First-principles data

alpha-cristobalite SiO₂ (101) surface carrying 4.9 × 10¹⁴ single silanols/cm², band of the O-H stretch of weakly hydrogen-bonded OH bonded to Si (the lower in wavenumber of 2 such; one mode per cell) at the reacting site before the step O-HfI3* + H2S → O-HfI2(SH)* + HI (earlier: HfI4 binds at O-H and loses I as HI), A_cell = 1.6 nm² by GGA-PBEsol (remark: not checked against measurements; rough, from few k-points) -> infrared intensity (per cell, summed over both in-plane directions) 810 km/mol
β-Si₃N₄(0001) with 6.0 OH/nm² and 6.0 NH/nm², band of the bend of NH bonded to two Si (mixed with the antisymmetric Si-N stretch of NH bonded to two Si; one mode per cell) at the reacting site after the step O-H* + SiMe3(NMe2) → O-SiMe3* + HNMe2, A_cell = 1.5 nm² by r2SCAN+rVV10 (remark: not checked against measurements; the product may have lower forms) -> infrared intensity (per cell, field normal to the surface) 17 km/mol
otherwise H-covered Si(001)-2×1, band of the scissor of SiH2 bonded to Cl and Ge (one mode per cell) at the reacting site after the step SiH2Cl2(g) → SiH2Cl* + Cl* (at the two atoms of one dimer (bare Si and bare Ge)), 2.4 nm² cell by GGA-PBEsol (remark: not checked against measurements; the product may have lower forms) -> infrared intensity (per cell, field normal to the surface) 0.7 km/mol